Simulation summary

With PBEsol, we obtain for CoNiSi2(110) surface in Pmm2 (4.3 Å film) a density of states within about 0.2 eV of the Fermi energy of 0.747 states/eV per atom and a largest single-site spin moment (m_max) of 0.000 μ_B.
Calculations on Tl2VCS in P-6m2 with SevenNet-l3i5 (machine-learned potential) (remark: without LO-TO splitting) yield a highest Γ-point phonon frequency of 491 cm-1.
Calculations on a Cr_Mo center in NbMoS2Se2 in P-6m2 (1 in 4) with r²SCAN+rVV10 (remark: doubtful: the cells may differ in a second way, such as a distortion that only some of them made, so their differences needn't come from the stated change) yield a density of states within about 0.4 eV of the Fermi energy of 0.456 states/eV per atom.
With PBE+D3(BJ), we obtain for ordered MoS0.5Se1.5 in P-6m2 a unit-cell parameter a of 3.243 angstrom and a unit-cell parameter c of 25.12 angstrom.